Calculated properties

Crystal, Symmetry, Functional, Remark, Maximum zone-center phonon frequency (no LO-TO splitting) [cm⁻¹]
NbCo2B4, Immm, PET-OMat-S (machine-learned potential), without LO-TO splitting, 793